Compound & Symmetry & Theory & Heat of formation [eV/atom] \\
\hline
SrCuZnF$_{7}$ & P$\bar{1}$, No. 2 & r²SCAN & -2.73 \\